DFT results

Crystal; Symmetry; Theory; Enthalpy of formation [eV/atom]
Rh₂TeBr₄Cl; P1̄; r²SCAN+D4; -0.59
intermetallic HfAuGa; P6̄m2; DFT (r2SCAN); -0.57
rubidium yttrium chloride Rb₃YCl₆; Fm3̄m; r²SCAN+rVV10; -2.43
rubidium magnesium chromium chloride Rb₂MgCrCl₆; Cmmm; r²SCAN+rVV10; -2.06
BaFe2O4; P-62m; r²SCAN+U; -2.16
scandium gallium aluminum oxide ScGaAl₂O₆; R3; DFT (r2SCAN); -3.09
manganese vanadium oxide Mn₂VO₆; P1̄; r²SCAN+U; -2.04
nickel beryllium boride Ni₂BeB₂; Cmmm; DFT-PBE; -0.21
Ra7Sr3(O2)10; Pmmm; hybrid DFT (HSE06); -1.79
Ba₂Cu₃O₄Cl₂; I4/mmm; r²SCAN+rVV10; -1.82
SrTiTeO6; P312; hybrid DFT (HSE06); -2.32
strontium cobalt tungsten oxide Sr₂CoWO₆; P1̄; r²SCAN+U; -2.63
potassium mercury telluride K₂Hg₃Te₄; Ibam; r²SCAN+rVV10; -0.56
barium calcium antimonide BaCa₂Sb₂; I4/mmm; HSEsol; -1.07
Cs₂Hg₅Br₂Cl₁₀; C2/m; DFT (r2SCAN); -1.10
copper tungsten oxide Cu₂WO₄; Imm2; hybrid DFT (HSE06); -1.28